| compound | symmetry | system | theory | remark | highest-frequency Γ mode without LO–TO splitting [cm^-1] |
|---|---|---|---|---|---|
| Cr2Rh | Fd-3m | - | r2SCAN | without LO-TO splitting | 289 |
| CsRbCd2P2 | P4mm | - | PBEsol | without LO-TO splitting | 247 |
| Sn4PbGeSi2 | Cm | - | r2SCAN | without LO-TO splitting | 367 |
| Ge2Sn4SiC | Amm2 | uniaxially strained by +1.6% along [100] | PBEsol | without LO-TO splitting | 496 |
| SrZrO3 | R-3c | - | PBEsol | without LO-TO splitting | 793 |
| ordered SnS0.5Se0.25Te0.25 | P4mm | - | LDA | without LO-TO splitting | 200 |
| CsLuSSe | R3m | - | PBEsol | without LO-TO splitting | 244 |
| IrPdCuAl | F-43m | uniaxially strained by +0.5% along [110] | MACE-MPA-0 (machine-learned potential) | without LO-TO splitting | 259 |